crystal; symmetry; theory; mean density of states in a window of roughly ±0.4 eV centred on EF [states/eV per atom]; spin polarisation near the Fermi level [%]; maximum site-projected spin moment [μB]
Ta3MnGa2C2; P3m1; DFT (PBEsol); 0.467; -4.32; 1.082